Simulation summary

Task: estimate the HISS result for monoclinic Li2 S1 Sn1 Te3 Zn1 [Cm].
Answer: calculated minimum direct band gap 1.605 eV